H randomly substituted for N in Mo2N in I41/amd (defect-to-lattice-site ratio 3.1:100, corresponding to 9% of the nitrogen positions) was studied in DFT-PBEsol (remark: the perfect host distorts too; even the perfect host changes shape in PBEsol, so it may not keep this structure), where its typical H–H NN distance equals 4.73 angstrom, its typical nearest-neighbor distance from H to N equals 2.91 angstrom, its typical nearest-neighbor distance from H to Mo equals 1.96 angstrom, its typical N–N NN distance equals 2.82 angstrom, its typical nearest-neighbor distance from N to Mo equals 2.09 angstrom and its typical Mo–Mo NN distance equals 2.74 angstrom.
A random distribution of interstitial hydrogen in WSi2 in I4/mmm (12.2 defects per 100 lattice sites) was studied in DFT-PBEsol, where its typical H–H NN distance equals 2.85 angstrom, its typical nearest-neighbor distance from H to W equals 1.86 angstrom, its typical nearest-neighbor distance from H to Si equals 1.78 angstrom, its typical W–W NN distance equals 3.21 angstrom, its typical nearest-neighbor distance from W to Si equals 2.57 angstrom and its typical Si–Si NN distance equals 2.56 angstrom.
Within DFT-PBEsol, a random distribution of interstitial hydrogen in Ir in Fm-3m (2.9 defects per 100 lattice sites) is found to have a typical H–H NN distance of 4.59 angstrom, a typical nearest-neighbor distance from H to Ir of 1.94 angstrom and a typical Ir–Ir NN distance of 2.69 angstrom.
Within DFT-PBEsol, a random distribution of interstitial hydrogen in CuAl2 in I4/mcm (2.9 defects per 100 lattice sites) is found to have a typical H–H NN distance of 4.37 angstrom, a typical nearest-neighbor distance from H to Cu of 3.21 angstrom, a typical nearest-neighbor distance from H to Al of 1.66 angstrom, a typical Cu–Cu NN distance of 2.42 angstrom, a typical nearest-neighbor distance from Cu to Al of 2.51 angstrom and a typical Al–Al NN distance of 2.71 angstrom.
H randomly substituted for N in TaN in P-6m2 (defect-to-lattice-site ratio 11.8:100, corresponding to 24% of the nitrogen positions) was studied in DFT-PBEsol (remark: many defects may have changed form on relaxing; not fully relaxed), where its typical H–H NN distance equals 2.34 angstrom, its typical nearest-neighbor distance from H to N equals 2.63 angstrom, its typical nearest-neighbor distance from H to Ta equals 1.99 angstrom, its typical N–N NN distance equals 2.86 angstrom, its typical nearest-neighbor distance from N to Ta equals 2.19 angstrom and its typical Ta–Ta NN distance equals 2.85 angstrom.
Within DFT-PBEsol, a random distribution of interstitial hydrogen in Al in Fm-3m (5.8 defects per 100 lattice sites) is found to have a typical H–H NN distance of 4.53 angstrom, a typical nearest-neighbor distance from H to Al of 1.86 angstrom and a typical Al–Al NN distance of 2.79 angstrom.
Within DFT-PBEsol, a random distribution of interstitial hydrogen in Co in P63/mmc (defect-to-lattice-site ratio 6.2:100, initial spin moments aligned parallel) is found to have a typical H–H NN distance of 3.30 angstrom, a typical nearest-neighbor distance from H to Co of 1.76 angstrom and a typical Co–Co NN distance of 2.41 angstrom.